According to HSE06+SOC, SbTeSe [C2/m] has a conduction-band effective mass of 0.20 m₀.